DFT results

## Ru thermal ALD process RuCp2/CH3CH(CH3)OH on Ru(0001), doses: 10 Pa for 2 s then 100 Pa for 10 s, with 5 s purges
a mean-field microkinetic model on optB88-vdW//rev-vdW-DF2 (worse than guessing on published processes) results
remark: this model missed its lab check; the model has no sink for the precursor's carbon, so any that stays limits growth; no growth of Ru, with solid C favoured; that may be false, as this functional puts deposition too far uphill
net Ru growth per cycle (100 °C): 0.00 atoms/nm²
net Ru growth per cycle (200 °C): 0.00 atoms/nm²
net Ru growth per cycle (300 °C): 0.00 atoms/nm²
net Ru growth per cycle (400 °C): 0.00 atoms/nm²